DFT results

crystal, system, functional, remark, log10 of the ZPE-corrected forward rate constant in s⁻¹ at 125 °C, log10 of the ZPE-corrected forward rate constant in s⁻¹ at 400 °C, log10 of the ZPE-corrected reverse rate constant in s⁻¹ at 125 °C, log10 of the ZPE-corrected reverse rate constant in s⁻¹ at 400 °C
a Si dangling bond (backed by three O) near the interface of SiO2 on the polar faces of 4H-SiC, "4.6 Å into the amorphous SiO2 from interface 1, the Si face, (0001), of 4H-SiC against SiO2, total charge 0, reaction: Si-F + H2O → Si-OH + HF", r²SCAN+rVV10 + transition-state theory with a kT/h prefactor, one path at one site in one model; a higher saddle may be missing; not checked against measurements, -6.3, 1.8, -1.3, 4.7